Computed values

a-In–Ga–Zn–O with cation ratio In:Ga:Zn = 10:1:1, O atom (bonded to 3 In and 1 Zn; 3.13 Å from the defect) at an O vacancy holding one H (charge -1; as H on metal; the missing O was bonded to 3 In and 1 Zn; nearest metals In at 1.7 Å, In at 2.0 Å, In at 2.3 Å, In at 3.5 Å and In at 3.9 Å) | DFT (r2SCAN) (remark: not checked against measurements; a learned potential made the glass; it may ionize in a larger cell; metals trap two of the electrons, and in HSE06 such forms are almost never as stable as charge +1; without the cell's charged background, about 0.2 eV higher per unit of positive charge; with the core hole its sign may differ) | O 1s binding energy shift without final-state effects, relative to the O average in the defect-free film -0.25 eV | O 1s binding energy shift in the initial-state approximation, relative to the same atom without the defect -0.01 eV